Calculated properties

| Compound | Space group | Functional | Average volume per atom [Å³/atom] |
|---|---|---|---|
| PtMo2O8 | C2/c | HSE | 12.1 |
| WOs2C2 | P6_3/mmc | r²SCAN | 11.0 |